Simulation summary

According to PBEsol, cristobalite-type BAsO₄ (space group #82) (under biaxial strain of +1.5% in the (001) plane) has an elastic stiffness coefficient c33 of 97.32 GPa, an elastic stiffness coefficient c44 of 46.86 GPa, a strain energy Es of 0.891 meV per atom, a ⟨σ∥⟩ (tension positive) of 0.975 GPa, a VRH Poisson's ratio of 0.179 and a polycrystalline P-wave velocity of 5.440 km/s.
According to r²SCAN+D3(BJ)-ATM, D022 VAl₃ (uniaxial strain ε = +3% along [110]) (remark: doubtful) has a DOS near EF (about ±0.2 eV) of 0.163 states/eV per atom.